With PBE, we obtain for orthorhombic GeF2 (germanium difluoride) (P2_12_12_1) a calculated band gap Eg of 4.05 eV.

Calculations on tetragonal CSi7 (P-4m2) with HSE06 yield a calculated band gap Eg of 0.44 eV.